Computed values

When Pd on Sb's site in BiSbTe3 (P2/m) (an ordered alloy) is calculated with DD-RSH-CAM, the r_min(Pd–Te), charge state q = -1 is 2.68 angstrom, the Δr(Pd) from the lattice site, q = -1 is 0.26 angstrom, the r_min(Pd–Te), charge state q = -3 is 2.64 angstrom and the Δr(Pd) from the lattice site, q = -3 is 1.63 angstrom.